Computed values

[r²SCAN] Nb2RuPd (space group P4/mmm): absorption of a small sphere in water (400 to 700 nm) = 11 μm²/μm³, absorption of a small sphere in water (700 to 1350 nm) = 3.2 μm²/μm³
[r²SCAN] fcc Fe (space group Fm-3m): absorption of a small sphere in water (400 to 700 nm) = 18 μm²/μm³, absorption of a small sphere in water (700 to 1350 nm) = 5.2 μm²/μm³
[r²SCAN] Y3CuIn3Ge2 (space group P-62m): absorption of a small sphere in water (400 to 700 nm) = 12 μm²/μm³, absorption of a small sphere in water (700 to 1350 nm) = 4.3 μm²/μm³
[r²SCAN] Ca2RuPdN (space group P4/mmm): absorption of a small sphere in water (400 to 700 nm) = 36 μm²/μm³, absorption of a small sphere in water (700 to 1350 nm) = 4.9 μm²/μm³